First-principles data

[GGA-PBEsol] Cu2HPS4 [P1]: ΔH_f = -0.27 eV atom⁻¹
[HSE] MnInScSe₃ [Cmcm] (remark: not the ground state; doubtful: it includes the strain energy of another functional's geometry): ΔH_f = -1.15 eV atom⁻¹
[r²SCAN] PdMo₂Hf₃ [Cmmm]: ΔH_f = -0.28 eV atom⁻¹
[r²SCAN] Ni₃PtCuCo₂ [P-1]: ΔH_f = -0.01 eV atom⁻¹
[rev-vdW-DF2] Cd6Zn6S9Te2Se [P31m] (remark: doubtful: it includes the strain energy of another functional's geometry): ΔH_f = -0.70 eV atom⁻¹
[BEEF-vdW] Au₄Pd₂Ba [I4/mmm] (remark: doubtful: it includes the strain energy of another functional's geometry): ΔH_f = -0.40 eV atom⁻¹
[GGA-PBEsol] Mo₂C [I4/mcm]: ΔH_f = 0.13 eV atom⁻¹; vs experiment: Mo2C (phase not stated): formation enthalpy = -10.9 kcal/mol (298 K)
[r²SCAN] Ga₂InAsSb₂ [Imm2]: ΔH_f = -0.29 eV atom⁻¹
[r²SCAN] La2Pt2Pd4B [I4/mmm]: ΔH_f = -0.87 eV atom⁻¹
[r²SCAN] NaLi2Nb3Rh3In3 [Imm2]: ΔH_f = -0.32 eV atom⁻¹
[r²SCAN] Y2Pt6Si [R-3m]: ΔH_f = -1.18 eV atom⁻¹
[GGA-PBEsol] GdNiPd3In [R3m]: ΔH_f = -0.61 eV atom⁻¹
[r2SCAN+rVV10] Ga₇Cu₂Sr₃ [C2/m]: ΔH_f = -0.39 eV atom⁻¹
[r2SCAN+SOC] GaCuZr [Pnma] (remark: doubtful: it includes the strain energy of another functional's geometry): ΔH_f = -0.51 eV atom⁻¹
[r²SCAN] ZnAuNi₂ [Pmmn]: ΔH_f = -0.06 eV atom⁻¹
[r2SCAN+SOC] Pt₂SnSTe₃Se₂ [Cm] (remark: doubtful: it includes the strain energy of another functional's geometry): ΔH_f = -0.33 eV atom⁻¹